First-principles data

hydroxylated α-cristobalite SiO2(101) (single silanols, 4.9 OH/nm²), band of the torsion of OH bonded to Si (the 3rd highest in wavenumber of 3 such; one mode per cell) at the reacting site after the step O-Mo(NMe2)3* → O-MoH(NMe2)2* + MeN=CH2 (earlier: Mo(NMe2)4 binds at O-H and loses NMe2 as HNMe2), cell area 1.6 nm² | r2SCAN+rVV10 (remark: the product may have lower forms) | band composition (share of the assigned motion): 80 %
otherwise H-covered Si(110), band of the antisymmetric deformation of GeH3 bonded to Si (mixed with the antisymmetric deformation of GeH3 bonded to Ge; 2 modes per cell) at the reacting site after the step Ge2H6(g) → GeH3* + GeH3* (at two bonded surface atoms (bare Si and bare Ge)), 1.3 nm² cell | r2SCAN+rVV10 (remark: the product may have lower forms) | band composition (share of the assigned motion): 66 %